Calculations on aqueous [Cu(C4H3O6)(H2O)3]⁻ (square pyramidal, doublet, ligand bound by 1 alcohol O and 1 carboxyl O, protonated at alcohol O; ligand, in any protonation state: L-tartrate) with B3LYP-D4/C-PCM with 12 explicit outer waters yield a mean bond length from Cu to the ligand's alcohol O of 1.941 Å, an average Cu–O(carboxyl) bond length of 1.959 Å, a mean Cu–O(H2O) bond length of 2.153 Å, a number of solute–outer water hydrogen bonds with the solute as donor of 6 and a nHB accepted from outer-shell waters of 10.